DFT results

Task: estimate the HSE06 hybrid DFT result for N on Si's site with added H near the interface of SiO2 on Si0.75Ge0.25(001) strained to Si (2.4 Å into the Si0.75Ge0.25 from interface 1) (remark: one site in one model; includes a wider rearrangement of the stack; not checked against measurements).
Answer: binding energy (positive if bound) relative to interstitial H 8.3 Å into the Si0.75Ge0.25 (Fermi level at the VBM of Si0.75Ge0.25) 1.29 eV, binding energy (positive if bound) relative to interstitial H 8.3 Å into the Si0.75Ge0.25 (Fermi level at mid-gap of Si0.75Ge0.25) 1.74 eV and binding energy (positive if bound) relative to interstitial H 8.3 Å into the Si0.75Ge0.25 (Fermi level at the CBM of Si0.75Ge0.25) 1.24 eV